HSE06 + SOC gives the Ga0.5625In0.4375As–In0.375Al0.25Ga0.375As heterointerface, strained to In0.5Al0.5As (001) a CBM of In0.375Al0.25Ga0.375As relative to Ga0.5625In0.4375As of 0.263 eV, a VBM of Ga0.5625In0.4375As relative to In0.375Al0.25Ga0.375As of 0.107 eV, a computed bandgap of Ga0.5625In0.4375As of 0.645 eV and a computed bandgap of In0.375Al0.25Ga0.375As of 1.02 eV.
HSE06 + SOC predicts that the Ga0.9375In0.0625As–AlP heterointerface, strained to In0.03Al0.97P (110) has a CBM of AlP relative to Ga0.9375In0.0625As of -0.301 eV, a VBM of Ga0.9375In0.0625As relative to AlP of 1.37 eV, a computed bandgap of Ga0.9375In0.0625As of 1.17 eV and a computed bandgap of AlP of 2.24 eV.